Crystal; System; Method; Remark; ⁶⁷Zn quadrupolar coupling constant C_Q [MHz]
a-InGaZnO₄ (cooling rate 270 K/ps); "Zn atom (bonded to 4 O; to 5 O without the defect; 2.23 Å from the defect) at an O vacancy holding one H (charge +1; as H on metal; the missing O was bonded to 2 In, 1 Ga and 1 Zn; nearest metals Ga at 1.8 Å, Zn at 2.2 Å, In at 2.6 Å, In at 2.8 Å and Ga at 3.3 Å)"; HSE06 on r²SCAN geometries; "such values missed their lab check; a learned potential made the glass"; 25.3